Within DFT-HSE06, Sc3HO2S2 (P3m1) is found to have a calculated bandgap of 3.0 eV.
HfK5O3N (P-1) was studied in DFT-r2SCAN, where its calculated bandgap equals 0.1 eV.